optB88-vdW//rev-vdW-DF2 run on reaction cyclo[C(CH)CCHCHCH]* → cyclo[CCCHCHCH]* + CH* on Al/Sc-terminated Al3Sc(111) (remark: the same calculation in rev-vdW-DF2 missed its lab check) finished: transition-state energy relative to the adsorbed reactant = 1.10 eV
r2SCAN+rVV10//rev-vdW-DF2 run on loss of one H atom from adsorbed BHCl2 to the Cu(111) surface, leaving BCl2* and H* (remark: the same calculation in rev-vdW-DF2 missed its lab check) finished: transition-state energy relative to the adsorbed reactant = 0.61 eV, transition-state energy referenced to the vapour-phase reactant = -0.45 eV
r2SCAN+rVV10//rev-vdW-DF2 run on the reaction OH* → H* + O* on Mo/Si-terminated tetragonal MoSi2(110) (remark: the same calculation in rev-vdW-DF2 missed its lab check) finished: transition-state energy relative to the adsorbed reactant = 0.79 eV
optB88-vdW//rev-vdW-DF2 run on Ti(NH3)Cl3* → Ti(NH3)Cl2* + Cl* on N/Ti-terminated TiN(100) (remark: the same calculation in rev-vdW-DF2 missed its lab check) finished: transition-state energy relative to the adsorbed reactant = 0.94 eV